Calculated properties

polar orthorhombic HfO2 (#29), oxygen interstitial, charge -1, spin 1/2, about C1 symmetry, nucleus: Hf with 7 O at 2.05 to 2.21 Å, 2.07 Å from the atom with the most spin by HSE06 (remark: this charge is never the stable one; the electron may be partly the host's own; the isotropic part lacks core polarization) => ¹⁷⁷Hf HFC principal value Aii (lowest in magnitude) -11.3 MHz, ¹⁷⁷Hf principal hyperfine coupling constant (middle by magnitude) -11.4 MHz, ¹⁷⁷Hf HFC principal value Aii (greatest in magnitude) -12.7 MHz